We ran DFT (r2SCAN) on DyHfF$_{7}$ (P2$_{1}$) and found that its E(VB) − E(VB−1) is 0.00 eV.
When ZrI$_{4}$ (C2/c) is calculated with r2SCAN+rVV10, the incompressibility is 12 GPa.
We ran r2SCAN+rVV10 on RbMg$_{4}$AsP$_{2}$ (P4/mmm) and found that its V/N is 24.7 A^3/atom.
We ran DFT (r2SCAN) on anorthite (CaAl2Si2O8) (P-1) and found that its modulus of rigidity (G) is 43.7 GPa, its Young modulus is 113 GPa, its lateral contraction ratio ν is 0.29, its crystallographic density D$_{x}$ is 2.77 g/cm3, its bulk modulus is 87.1 GPa and its universal elastic anisotropy (A$_{U}$) is 0.74. In experiments on it, the shear modulus is 40 GPa (anorthite, 298 K, average over crystal directions), the Young's modulus is 99 GPa (Ca-feldspar), the Poisson's ratio is 0.29 (anorthite, 298 K, average over crystal directions), the density is 2.76 g/cm³ (anorthite, specific gravity) and the bulk modulus is 88 GPa (anorthite P-1, single crystal, isothermal, K' fixed at 4, Al-Si order parameter 0.87, single-crystal X-ray diffraction).
We ran DFT (r2SCAN) on CaPtZn$_{3}$ (Cmcm) and found that its unscreened intraband plasma energy is 4.99 eV, its smallest principal Drude plasma energy ħω_p is 4.36 eV, its lowest plasmon energy ħω_pl is 10.72 eV, its quasi-static Q$_{LSPR}$ (−ε$_{1}$/ε$_{2}$) at 633 nm is 1.2, its α$_{s}$ (opaque sample) is 25 % and its visible light transmittance of a 10 nm film is 30 %.
When Ba$_{2}$PtSn$_{6}$ (P$\bar{3}$m1) is calculated with DFT (r2SCAN), the incompressibility is 33 GPa.
When CuPtCrO$_{6}$ (C2/c) is calculated with r2SCAN+U, the DOS at the Fermi level is 0.44 per eV per atom.
When Ba$_{2}$SrPt$_{2}$ (P4/mbm) is calculated with DFT (r2SCAN), the DOS at the Fermi level is 0.31 per eV per atom.